HSE06 ΔSCF on r²SCAN+rVV10 geometries predicts that a C atom (bonded to 3 H and Al; one of 2 alike) of intact adsorbed AlMe2(OiPr) on bare (101) surface of anatase TiO₂ (coverage 0.86 × 10¹⁴ cm⁻²) (remark: its lab check passed, but had no case like this) has a C 1s core ionization energy (relative to the vacuum level of the surface with no adsorbate, calibrated using one experimental peak) of 288.49 eV.
RPBE ΔSCF on r²SCAN+rVV10 geometries predicts that a C atom (in C9H24HfN3; bonded to 2 H, N and C; one of 3 alike) of reacted Hf(NEtMe)4 (split into C9H24HfN3 (on Mo and O) and C3H8N (on Mo)) on 0.5 ML O(3-fold hollow)/Mo(110)-(2×1) (coverage 0.55 × 10¹⁴ cm⁻²) (remark: its lab check passed, but had no case like this; other products may be lower; the hole is probably overscreened in this small cell; a charge-transfer final state, so the main line may lie higher) has a C 1s BE (vs. E_F, one-point calibration to experiment) of 285.98 eV.
HSE06 ΔSCF on r²SCAN+rVV10 geometries gives a C atom (in a molecule with no bond to the surface; bonded to 3 H and N; one of 4 alike) of intact adsorbed Hf(NEtMe)4 on β-Si₃N₄ (0001) facet functionalized with NH₂ at 6.0/nm² and NH at 6.0/nm² (coverage 0.67 × 10¹⁴ cm⁻²) (remark: its lab check passed, but had no case like this) a C 1s core ionization energy (relative to the vacuum level of the surface with no adsorbate, calibrated using one experimental peak) of 289.65 eV.
HSE06 ΔSCF on r²SCAN+rVV10 geometries predicts that a surface C atom (bonded to 3 H, and to Cl of the adsorbate; 0.4 Å above the adsorbate-free surface's top heavy atom) beside reacted SiCl4 (split into Cl3Si (on O) and CH3Cl (with CH3 from the slab, with no bond to the surface)) on α-cristobalite SiO₂(101) surface with 4.9 OCH₃ groups per nm² (coverage 0.61 × 10¹⁴ cm⁻²) (remark: its lab check passed, but had no case like this; other products may be lower) has a C 1s core ionization energy (relative to the vacuum level of the surface with no adsorbate, calibrated using one experimental peak) of 290.58 eV.
PBEsol ΔSCF on r²SCAN+rVV10 geometries gives a C atom (bonded to O and Cr, and to O of the surface) of intact adsorbed Cr(CO)6 on hydroxylated m-HfO₂(-111) slab with 2.3 singly coordinated and 2.3 bridge-bonded OH groups per nm² of surface (coverage 0.76 × 10¹⁴ cm⁻²) (remark: its lab check passed, but had no case like this; a bond of the surface opens; less sure, as electrons probably drifted into a level that the hole pulls down) a C 1s core ionization energy (relative to the vacuum level of the surface with no adsorbate, calibrated using one experimental peak) of 292.37 eV.
HSE06 ΔSCF on r²SCAN+rVV10 geometries predicts that a C atom (bonded to H, O and C, and to O of the surface) of intact adsorbed butanal on hydroxylated m-ZrO₂(-111) slab with 4.5 bridge-bonded OH per nm² of surface (coverage 0.75 × 10¹⁴ cm⁻²) (remark: its lab check passed, but had no case like this; a bond of the surface opens) has a C 1s core ionization energy (relative to the vacuum level of the surface with no adsorbate, calibrated using one experimental peak) of 292.44 eV.
r²SCAN ΔSCF on r²SCAN+rVV10 geometries gives a C atom (bonded to O and 2 C, and to N of the surface) of intact adsorbed acetylacetone (enol) on bare GaN(10-10) (coverage 1.01 per nm²) (remark: its lab check passed, but had no case like this; at best metastable, as a reacted form is lower) a C 1s core ionization energy (relative to the vacuum level of the surface with no adsorbate, calibrated using one experimental peak) of 292.23 eV.
r²SCAN ΔSCF on r²SCAN+rVV10 geometries gives a C atom (in C9H24HfN3; bonded to 3 H and N; 1.7 Å above the adsorbate-free surface's top heavy atom; one of 2 alike) of the adsorbed product of the step O-H* + Hf(NEtMe)4 → O-Hf(NEtMe)3* + HNEtMe on hydroxylated wurtzite ZnO(10-10) bearing terminal OH, bridging OH and H₂O at 3.0, 3.0 and 3.0 per nm² respectively (coverage 0.75 × 10¹⁴ cm⁻²) (remark: its lab check passed, but had no case like this; the product may have lower forms) a C 1s core ionization energy (relative to the vacuum level of the surface with no adsorbate, calibrated using one experimental peak) of 289.55 eV.
HSE06 ΔSCF on r²SCAN+rVV10 geometries gives a surface C atom (bonded to 3 H, and to C of the adsorbate; 0.9 Å above the adsorbate-free surface's top heavy atom) beside reacted CF2 (turned into C2H3F2 (with CH3 from the slab, on Si)) on (111)-oriented silicon with its outermost atoms capped 1:1 by CH₃ (coverage 0.87 × 10¹⁴ cm⁻²) (remark: other products may be lower) a C 1s core ionization energy (relative to the vacuum level of the surface with no adsorbate, calibrated using one experimental peak) of 289.14 eV.
r²SCAN ΔSCF on r²SCAN+rVV10 geometries predicts that a C atom (bonded to H and 2 C; C-C 1.41 to 1.42 Å) of intact adsorbed Pt(MeCp)Me3 on non-crystalline InGaZnO₄ carrying 6.9 OH per nm² of surface (coverage 0.86 × 10¹⁴ cm⁻²) (remark: its lab check passed, but had no case like this; one small patch, and a learned potential made the glass; the surface is metastable, as it has a lower form; partly dissociated, with a bond stretched by over 18%; a bond of the surface opens) has a C 1s core ionization energy (relative to the vacuum level of the surface with no adsorbate, calibrated using one experimental peak) of 288.88 eV.
HSE06 ΔSCF on r²SCAN+rVV10 geometries gives a C atom (in C9H17N2Zr; bonded to H, 2 C and Zr; one of 5 alike) of the adsorbed product of the step O-H* + ZrCp(NMe2)3 → O-Zr(C5H5)(NMe2)2* + HNMe2 on OH-terminated β-Ga₂O₃(010) with 5.8 terminal and 5.8 bridging hydroxyls per nm² (coverage 0.73 × 10¹⁴ cm⁻²) (remark: its lab check passed, but had no case like this; the product may have lower forms) a C 1s core ionization energy (relative to the vacuum level of the surface with no adsorbate, calibrated using one experimental peak) of 289.68 eV.
RPBE ΔSCF on r²SCAN+rVV10 geometries gives a C atom (bonded to 3 H and C) of intact adsorbed RuCpEt(CO)2 on clean W(110) surface (coverage 0.88 × 10¹⁴ cm⁻²) (remark: its lab check passed, but had no case like this) a C 1s BE (vs. E_F, one-point calibration to experiment) of 284.60 eV.
RPBE ΔSCF on r²SCAN+rVV10 geometries gives a C atom (bonded to 2 H, N and C) of intact adsorbed EtNH2 on clean NiAl(110) surface (coverage 1.08 × 10¹⁴ cm⁻²) (remark: its lab check passed, but had no case like this; the hole is probably overscreened in this small cell) a C 1s BE (vs. E_F, one-point calibration to experiment) of 286.29 eV.
PBEsol ΔSCF on r²SCAN+rVV10 geometries predicts that a C atom (in CH2O; bonded to 2 H and O, and to Al of the surface) of the adsorbed product of the step OMe* → H2C=O* + H* (earlier: OMe is adsorbed alone) on clean Al(111) surface (coverage 0.91 × 10¹⁴ cm⁻²) (remark: its lab check passed, but had no case like this; the product may have lower forms) has a C 1s BE (vs. E_F, one-point calibration to experiment) of 284.96 eV.
PBEsol ΔSCF on r²SCAN+rVV10 geometries predicts that a C atom (bonded to N and 3 C; one of 2 alike) of intact adsorbed SiH2(NHtBu)2 on O-precovered Ru(0001) (0.25 ML, hcp sites, 2×2) (coverage 0.57 × 10¹⁴ cm⁻²) (remark: its lab check passed, but had no case like this; at best metastable, as a reacted form is lower) has a C 1s BE (vs. E_F, one-point calibration to experiment) of 285.79 eV.
r²SCAN ΔSCF on r²SCAN+rVV10 geometries gives a C atom (bonded to 3 H and In; C-In 2.14 Å) of intact adsorbed InMe3 on AlN(0001) with 3/4 ML of F (1 ML = one per top-layer Al atom) (coverage 1.00 × 10¹⁴ cm⁻²) (remark: its lab check passed, but had no case like this; the slab has an unscreened polarization field; partly dissociated, with a bond stretched by over 18%; the slab's own field lowers the top's lines by roughly 0.55 eV against the substrate's; at best metastable, as a reacted form is lower; a bond of the surface opens) a C 1s core ionization energy (relative to the vacuum level of the surface with no adsorbate, calibrated using one experimental peak) of 290.80 eV.
r²SCAN ΔSCF on r²SCAN+rVV10 geometries gives a C atom (bonded to 3 H and Pt; C-Pt 2.12 Å) of intact adsorbed Pt(MeCp)Me3 on bare cubic TaN(100), distorted (coverage 0.65 per nm²) (remark: its lab check passed, but had no case like this; the thin slab distorts; the surface is metastable, as it has a lower form; partly dissociated, with a bond stretched by over 18%; the slab is probably too thin, so it may be 0.4 eV off) a C 1s BE (vs. E_F, one-point calibration to experiment) of 283.89 eV.
PBEsol ΔSCF on r²SCAN+rVV10 geometries predicts that a C atom (bonded to 3 H and C; one of 3 alike) of intact adsorbed (3-aminopropyl)triethoxysilane on non-crystalline Al₂O₃ carrying 7.2 OH per nm² of surface (coverage 0.45 × 10¹⁴ cm⁻²) (remark: its lab check passed, but had no case like this; one small patch, and a learned potential made the glass; the surface is metastable, as it has a lower form) has a C 1s core ionization energy (relative to the vacuum level of the surface with no adsorbate, calibrated using one experimental peak) of 290.31 eV.
RPBE ΔSCF on r²SCAN+rVV10 geometries gives a C atom (in C4H12NSi; bonded to N and 3 C) of the adsorbed product of the step SiH2(NHtBu)2 → SiH2(NHtBu)* + NHtBu* on clean TiN(100) surface (coverage 0.86 × 10¹⁴ cm⁻²) (remark: its lab check passed, but had no case like this; the program warned about the relaxation's electronic state; the product may have lower forms; the hole is probably overscreened in this small cell) a C 1s BE (vs. E_F, one-point calibration to experiment) of 287.61 eV.
r²SCAN ΔSCF on r²SCAN+rVV10 geometries gives a C atom (in C8H20N2Si; bonded to 3 H and C; one of 6 alike) of reacted SiH2(NHtBu)2 (split into C8H20N2Si (on Ir) and 2 × H (on Ir)) on clean Ir(111) surface (coverage 0.63 × 10¹⁴ cm⁻²) (remark: its lab check passed, but had no case like this; other products may be lower; the hole is probably overscreened in this small cell; a charge-transfer final state, so the main line may lie higher) a C 1s BE (vs. E_F, one-point calibration to experiment) of 284.69 eV.
RPBE ΔSCF on r²SCAN+rVV10 geometries gives a C atom (bonded to 3 C) of intact adsorbed Ru(EtCp)2 on bare NiSi(010), in the setting Pnma, whose b is the shortest axis (coverage 0.44 per nm²) (remark: its lab check passed, but had no case like this; the thin slab distorts; the surface is metastable, as it has a lower form; partly dissociated, with a bond stretched by over 18%) a C 1s BE (vs. E_F, one-point calibration to experiment) of 284.02 eV.
RPBE ΔSCF on r²SCAN+rVV10 geometries predicts that a C atom (bonded to 3 H and N, and to Ti of the surface; one of 2 alike) of intact adsorbed Ta(NMe2)5 on clean (001) face of TiSi₂ in the C54 structure (coverage 0.64 × 10¹⁴ cm⁻²) (remark: its lab check passed, but had no case like this; the thin slab distorts; the surface is metastable, as it has a lower form; at best metastable, as a reacted form is lower) has a C 1s BE (vs. E_F, one-point calibration to experiment) of 285.82 eV.
HSE06 ΔSCF on r²SCAN+rVV10 geometries gives a C atom (in C6H14N; bonded to H, N and 2 C; one of 2 alike) of the adsorbed product of the step SiH3(NiPr2) → SiH3* + NiPr2* on clean InAs(110) surface (coverage 0.64 × 10¹⁴ cm⁻²) (remark: its lab check passed, but had no case like this; the product may have lower forms) a C 1s core ionization energy (relative to the vacuum level of the surface with no adsorbate, calibrated using one experimental peak) of 289.68 eV.
r²SCAN ΔSCF on r²SCAN+rVV10 geometries predicts that a C atom (bonded to 3 H and N; one of 4 alike) of intact adsorbed W(NtBu)2(NMe2)2 on clean MgO(100) surface (coverage 0.57 × 10¹⁴ cm⁻²) (remark: its lab check passed, but had no case like this) has a C 1s core ionization energy (relative to the vacuum level of the surface with no adsorbate, calibrated using one experimental peak) of 289.79 eV.